Simulation summary

compound  system  functional  remark  bulk-to-free-surface segregation energy of an interstitial solute, bulk RuAl to RuAl fracture surface (negative ⇒ segregation favoured) [eV]
interstitial B at the metastable form of the coincidence interface of RuAl(110) with O-terminated α-quartz SiO2(0001)  one solute atom per 1.26 nm², matched at 10:6 surface cells, rotated by 0°, SiO2 strained by 1.1% and -1%  r²SCAN  not checked against measurements; an idealized interface, with no sites tried inside the SiO2; the partner has distorted; the clean interface may be only metastable; it's nearly two separate defects in one place; may depend strongly on the coverage; may not be fully relaxed; the host has moments that may be an artifact; the interface was relaxed in a higher electronic state; the conductor would break within itself first; the fracture surfaces are metastable; the bare oxygen-rich face may have a lower form  -2.15